First-principles data

rock-salt MgO, Na_Mg-B_Mg pair, charge -1, spin 1/2, about Cs symmetry, nucleus: Mg with 6 O at 2.05 to 2.13 Å and 1 B at 2.53 Å, 2.53 Å from the atom with the most spin, mean of 2 alike
functional: r2SCAN on HSE06 geometries
quadrupole coupling eQVzz/h of ²⁵Mg: -1.57 MHz
net spin on the atom (in its Voronoi cell): 0.007 electrons